Calculated properties

- magnesium lanthanum rhodium oxide MgLa2RhO6 (P2_1/c), (010) slab, 8.4 Å thick film: PBEsol+DMFT largest lasting moment of a d shell in the paramagnet 0.765 μB, largest instantaneous moment of a d shell 1.391 μB
- manganese iron germanide MnFe6Ge6 (P6/mmm): PBEsol+DMFT largest lasting moment of a d shell in the paramagnet 3.469 μB, largest instantaneous moment of a d shell 3.626 μB